formula & space group & system & method & average volume per atom [Å3/atom] \\
\hline
Zn2SnTe2Se2 & P2 & at 2 GPa & DFT-LDA & 25.7 \\